Simulation summary

Task: estimate the DFT (r2SCAN) result for the V_Ti–N complex in TiSi2 (titanium disilicide) (space group Fddd, No. 70) (N next to 2 Si).
Answer: d_min(N-Si) 1.72 Å and off-centre distance of nitrogen from the closest ideal titanium site (vacated) 1.41 Å

Q: What does DFT (r2SCAN) give for the V_Rh–N complex in RhSi (rhodium monosilicide) (space group Pnma, No. 62) (N next to 3 Si and 1 Rh)?
A: The d_min(N-Si) is 1.75 Å, the d_min(N-Rh) is 2.27 Å and the off-centre distance of nitrogen from the closest ideal rhodium site (vacated) is 1.18 Å.